Simulation summary

compound	case	theory	remark	result
amorphous SiO2 with 4.1 OH per nm²	reaction (O)2GaMe* + H2O → (O)2Ga(OH)* + CH4 (co-reactant's ligand exchange; following O-H* + GaMe3 → O-GaMe2* + CH4 and then O-H* + O-GaMe2* → (O)2GaMe* + CH4; the grafted Ga is bonded to two O of the surface), 1.45 nm² cell	r²SCAN+rVV10	one patch of a glass that a learned potential made	ΔE_ZPE for the forward barrier from the adsorbed state -0.16 eV; zero-point correction to ETS − E(separated reactants) -0.04 eV; zero-point correction to the adsorption energy of the unreacted molecule 0.12 eV; vibrational zero-point energy of the separated products relative to the separated reactants 0.03 eV
Ge(111):H (1 H per top Ge)	etch step (*Ge)2GeF2 + HF(g) + HF(g) → (*Ge)GeF3 + *GeH + HF(g) (HF breaking the Ge-Ge back bond, with a second HF as the proton's relay; once the site has reacted with 1 HF), in-plane cell area of 1.25 nm²	r²SCAN+rVV10	-	ZPE(TS) − ZPE(adsorbed reactant) -0.17 eV; zero-point energy difference, transition state minus isolated reactants -0.01 eV; zero-point vibrational energy (ZPVE) correction to the coadsorption energy of the two unreacted molecules 0.16 eV; vibrational zero-point energy of the separated products relative to that of the separated reactants 0.01 eV